First-principles data

Q: What does HSE12s give for Ag3VSSe3 [R3m] (remark: without LO-TO splitting)?
A: The highest zone-center phonon is 427 cm-1.

Task: estimate the PET-OMat-S (machine-learned potential) result for PdEr2BaO5 [Immm, #71] (remark: without LO-TO splitting).
Answer: highest zone-center phonon 826 cm-1